Calculated properties

## Al1 Ga3 N6 Sc2 (P31m), (10-10) surface plane, slab thickness = 9.9 Å
PBEsol results
mean NN distance: 1.921 angstrom
distance between the top and bottom atomic planes of the slab: 8.493 angstrom
minimum interatomic distance: 1.859 angstrom

## Ag1 Al1 (P-3m1), (10-10) surface plane, slab thickness = 5.1 Å
PBE results
mean NN distance: 2.675 angstrom
distance between the top and bottom atomic planes of the slab: 3.486 angstrom
minimum interatomic distance: 2.668 angstrom

## Mg1 Sb2 Sn1 (R3m), (11-20) surface plane, slab thickness = 6.9 Å
PBEsol results
mean NN distance: 2.778 angstrom
distance between the top and bottom atomic planes of the slab: 5.388 angstrom
minimum interatomic distance: 2.741 angstrom

## antifluorite K2Te, (111) surface plane, slab thickness = 19.0 Å
r2SCAN results
mean NN distance: 3.533 angstrom
distance between the top and bottom atomic planes of the slab: 16.44 angstrom
minimum interatomic distance: 3.516 angstrom